Simulation summary

Within RPBE on rescaled r²SCAN geometries, interstitial H paired with interstitial O in Nb [Im-3m] (108-site supercell, H–O distance 2.59 Å, 2 shared host neighbors, H coordinated by 4 Nb and O by 6 Nb) (remark: not checked against measurements) is found to have an E_bind (> 0 attractive, < 0 repulsive) of -0.059 eV. The substitutional As-As pair on Si sites in NiSi [Pnma] (structure type: MnP, supercell: 96 sites, pair distance: 2.80 Å, site-to-site distance: 2.65 Å, shared host neighbors: 2) was studied in RPBE on rescaled r²SCAN geometries (remark: not checked against measurements), where its E_bind (> 0 attractive, < 0 repulsive) equals 0.014 eV. Interstitial N paired with interstitial O in RuAl [Pm-3m] (CsCl-structured host, 108-site supercell, separation 3.02 Å, disjoint first-neighbour shells, local environment of N: 2 Al, 4 Ru and of O: 2 Al, 2 Ru) was studied in PBEsol on rescaled r²SCAN geometries (remark: not checked against measurements; the interaction reaches far, so further shells and periodic images may matter), where its E_bind (> 0 attractive, < 0 repulsive) equals -0.344 eV. a single Re adatom on suspended graphene containing a divacancy with its 4 edge atoms alternately replaced by N and O was studied in RPBE on r²SCAN+rVV10 geometries (remark: the same calculation in r2SCAN+rVV10 missed its lab check; a lower state that displaces an atom of the sheet isn't counted), where its adsorption energy at the most stable site, relative to the isolated atom (positive = bound) equals 3.38 eV and its energy at the most stable site relative to an adatom on the pristine sheet equals -3.93 eV. Within PBEsol on rescaled r²SCAN geometries, interstitial H paired with Cl sitting off-centre in the Ru vacancy in Ru [P63/mmc] (96-site cell, pair separation 3.47 Å, no common host neighbours, Cl with 3 and H with 6 Ru neighbours) (remark: not checked against measurements; may include binding to the vacancy beside Cl) is found to have an E_bind (> 0 attractive, < 0 repulsive) of 0.063 eV. Within PBEsol on rescaled r²SCAN geometries, the F-O pair (both atoms off-center substitutionals on Ni sites) in NiAl [Pm-3m] (structure type: CsCl, supercell size: 108 sites) (remark: not checked against measurements; may include binding to the vacancies beside the guests; the two sharing one site, which wasn't tried, may be lower; the interaction reaches far, so further shells and periodic images may matter) is found to have a binding energy Eb in the most energetically favorable arrangement identified (positive values indicate attraction) of 1.050 eV. one Cl atom on defective freestanding ML 1H-WSe2 (single Se vacancy in the top plane) was studied in HSE06-D3(BJ) on r²SCAN+rVV10 geometries (remark: barely checked against measurements), where its Eb (most stable site, vs. free atom, positive when bound) equals 3.28 eV, its E_ads(½ Cl2) at the deepest site equals -1.96 eV and its energy relative to an adatom on the pristine sheet, at its deepest site equals -2.34 eV. Cd adatom on free-standing O-doped 1H-TaS2 monolayer (one upper-face S replaced by O) was studied in rev-vdW-DF2 (remark: the same calculation in r2SCAN+rVV10 missed its lab check), where its adsorption energy at the most stable site, relative to the isolated atom (positive = bound) equals 0.49 eV, its transition-state energy for penetration relative to the free atom equals 3.54 eV, its energy at the most stable site relative to bulk Cd equals 0.35 eV, its transition-state energy of through-layer migration, bulk cadmium as reference equals 4.38 eV, its energy at the most stable site relative to an adatom on the pristine sheet equals 0.02 eV and its saddle-point energy for permeation through the sheet, relative to an adatom on the pristine sheet equals 4.05 eV. a single Sc adatom on suspended graphene containing a divacancy with its 4 edge atoms alternately replaced by N and O was studied in rev-vdW-DF2 on r²SCAN+rVV10 geometries (remark: the same calculation in r2SCAN+rVV10 missed its lab check), where its adsorption energy at the most stable site, relative to the isolated atom (positive = bound) equals 5.14 eV, its transition-state energy for penetration relative to the free atom equals -4.49 eV, its energy at the most stable site relative to an adatom on the pristine sheet equals -3.59 eV and its saddle-point energy for permeation through the sheet, relative to an adatom on the pristine sheet equals -2.94 eV. one F atom on free-standing graphene with a divacancy rebuilt as three pentagons and three heptagons was studied in RPBE-D3(0) on r²SCAN+rVV10 geometries (remark: barely checked against measurements), where its Eb (most stable site, vs. free atom, positive when bound) equals 2.78 eV, its E_ads(½ F2) at the deepest site equals -1.81 eV and its energy relative to an adatom on the pristine sheet, at its deepest site equals -1.25 eV. The W_Mo + C_i defect complex in Mo [Im-3m] (cell with 108 lattice sites, defect–defect distance 4.84 Å, 1 bridging host atom, C 6-fold coordinated to Mo) was studied in PBEsol on rescaled r²SCAN geometries (remark: not checked against measurements), where its E_bind (> 0 attractive, < 0 repulsive) equals 0.010 eV. Within PBEsol on rescaled r²SCAN geometries, the substitutional Ti-Ti pair on Co sites in Co [Fm-3m] (108-site supercell, separation 4.98 Å, lattice-site separation 4.97 Å, 1 shared host neighbour(s), ferromagnetic alignment) (remark: the same calculation in r2SCAN missed its lab check on indium's pairs in Cu and Ag) is found to have an E_bind (> 0 attractive, < 0 repulsive) of 0.006 eV. The Mo-Ti pair (Mo on Cu's site and Ti on Cu's site) in Cu [Fm-3m] (108-site supercell, 2.49 Å apart, on lattice sites 2.53 Å apart, sharing 4 host neighbours) was studied in r2SCAN (remark: this method missed its lab check on indium's pairs in Cu and Ag; the interaction reaches far, so further shells and periodic images may matter), where its E_bind (> 0 attractive, < 0 repulsive) equals 0.472 eV. Nb adatom on free-standing O-doped 1H-WS2 monolayer (one upper-face S replaced by O) was studied in HSE06+rVV10 on r²SCAN+rVV10 geometries (remark: the same calculation in r2SCAN+rVV10 missed its lab check; a lower state that displaces an atom of the sheet isn't counted), where its adsorption energy at the most stable site, relative to the isolated atom (positive = bound) equals 2.66 eV and its energy at the most stable site relative to an adatom on the pristine sheet equals -0.56 eV. Within rev-vdW-DF2 on r²SCAN+rVV10 geometries, one C atom on free-standing graphene with a four-atom hole (one C and its three neighbours) (remark: barely checked against measurements) is found to have an Eb (most stable site, vs. free atom, positive when bound) of 8.12 eV and an energy relative to an adatom on the pristine sheet, at its deepest site of -6.78 eV. isolated Zn atom on substrate-free 1H-MoTe2 single layer with a through-thickness Te divacancy, one Te atom missing from each face at the same lateral site was studied in RPBE on r²SCAN+rVV10 geometries (remark: the same calculation in r2SCAN+rVV10 missed its lab check; at its deepest site the atom has taken the place of one Mo, which it pushed off), where its adsorption energy at the most stable site, relative to the isolated atom (positive = bound) equals -0.06 eV and its energy at the most stable site relative to an adatom on the pristine sheet equals -0.07 eV. Within r²SCAN+rVV10, a lone O atom on free-standing monolayer h-BN with a four-atom defect hole consisting of one N site and its three neighbouring sites (remark: barely checked against measurements) is found to have an Eb (most stable site, vs. free atom, positive when bound) of 5.32 eV. one Cl atom on free-standing graphene with a divacancy whose 4 rim atoms each carry one H was studied in HSE06-D3(BJ) on r²SCAN+rVV10 geometries (remark: barely checked against measurements), where its Eb (most stable site, vs. free atom, positive when bound) equals 1.29 eV, its E_ads(½ Cl2) at the deepest site equals 0.03 eV and its energy relative to an adatom on the pristine sheet, at its deepest site equals -0.61 eV. V adatom on free-standing O-doped 1H-MoTe2 monolayer (one upper-face Te replaced by O) was studied in rev-vdW-DF2 on r²SCAN+rVV10 geometries (remark: the same calculation in r2SCAN+rVV10 missed its lab check), where its adsorption energy at the most stable site, relative to the isolated atom (positive = bound) equals 4.12 eV, its transition-state energy for penetration relative to the free atom equals -1.45 eV, its energy at the most stable site relative to an adatom on the pristine sheet equals -2.11 eV and its saddle-point energy for permeation through the sheet, relative to an adatom on the pristine sheet equals 0.56 eV. one Ca atom on suspended single-layer 1H-WSe2 with a pair of neighbouring V_Se in the upper face was studied in RPBE on r²SCAN+rVV10 geometries (remark: the same calculation in r2SCAN+rVV10 missed its lab check), where its adsorption energy at the most stable site, relative to the isolated atom (positive = bound) equals 2.40 eV, its transition-state energy for penetration relative to the free atom equals 2.73 eV, its energy at the most stable site relative to an adatom on the pristine sheet equals -2.35 eV and its saddle-point energy for permeation through the sheet, relative to an adatom on the pristine sheet equals 2.79 eV. single Ca atom on suspended monolayer h-BN with a six-atom nanopore (one ring missing) was studied in r²SCAN+rVV10 (remark: this method missed its lab check), where its adsorption energy at the most stable site, relative to the isolated atom (positive = bound) equals 6.36 eV, its energy at the most stable site relative to bulk Ca equals -4.13 eV and its energy at the most stable site relative to an adatom on the pristine sheet equals -6.17 eV. Within RPBE-D3(0) on r²SCAN+rVV10 geometries, one O atom on free-standing graphene with a trivacancy (remark: barely checked against measurements) is found to have an Eb (most stable site, vs. free atom, positive when bound) of 6.79 eV, an E_ads(½ O2) at the deepest site of -3.91 eV and an energy relative to an adatom on the pristine sheet, at its deepest site of -4.97 eV. The O–O interstitial–interstitial complex in W [Im-3m] (supercell with 108 lattice sites) was studied in RPBE on rescaled r²SCAN geometries (remark: not checked against measurements; the interaction reaches far, so further shells and periodic images may matter), where its binding energy Eb in the most energetically favorable arrangement identified (positive values indicate attraction) equals 1.267 eV. one Sr atom on free-standing pristine monolayer GaSe was studied in RPBE on r²SCAN+rVV10 geometries (remark: the same calculation in r2SCAN+rVV10 missed its lab check), where its adsorption energy at the most stable site, relative to the isolated atom (positive = bound) equals 0.95 eV and its transition-state energy for penetration relative to the free atom equals 1.45 eV.